Computed values

Within PBEsol, the (112̄0) surface of LiNbO3-type LiTaO₃ (7.7 Å film) is found to have a VBM depth below vacuum of 7.02 eV.
A neutral lithium interstitial in Ge₅Si [P6₃mc, no. 186] (48-atom cell) was studied in PBEsol, where its calculated HOMO-LUMO gap equals 0.000 eV.
A two-dimensional structure of SbGaSe₂Te [R3m, no. 160] (1 layer) was studied in PBE+D4, where its cleavage energy E_cl equals 0.49 J m-2.
A (001) film of ZnF2 (about 8 Å thick, with Cd for the outermost Zn) was studied in LDA, where its electron affinity equals 4.21 eV.
The (112̄0) surface of NaLuS₂ [R3̄m, no. 166] (5.8 Å film) was studied in PBEsol, where its surface energy per unit area equals 1.03 J m-2.
Within HSE06@PBE, the (010) surface of Ga₂GeSiO₇ [Cm, no. 8] (4.1 Å film) is found to have an electron affinity of 5.36 eV.
Within r2SCAN, a tin substitutional on antimony in SbNbO₄ [Pna2₁, no. 33] (25% Sn) is found to have a unit-cell edge length a of 5.582 Å, a cell parameter along the b axis of 4.951 Å, a unit-cell parameter c of 11.83 Å, a mean distance between the dopant and its 5 nearest neighbours of 2.177 Å and a change in cell volume per atom of -0.115 %.
The (112̄0) surface of MgGeN₂ [P3m1, no. 156] (6.4 Å film) was studied in PET-MAD-S 1.6 (machine-learned potential), where its surface energy per unit area equals 1.29 J m-2.
Within PBEsol, the (100) surface of Si₃GeSn₂ [Imm2, no. 44] (6.2 Å film, hydrogen-capped) is found to have a surface formation energy with respect to the bulk and H₂ molecules of 0.260 J m-2.
The (110) surface of Ga2Al2PN3 [Fmm2] (7.2 Å film) was studied in HSE06@PBE, where its electron affinity equals 3.68 eV.
Ni4TiSi3 [R3] was studied in r2SCAN, where its mean atomic volume equals 11.8 Å³/atom.
Within LDA, a two-dimensional structure of CdCl2-type CoCl₂ (2 layers) is found to have an E_vac − E_F of 6.40 eV.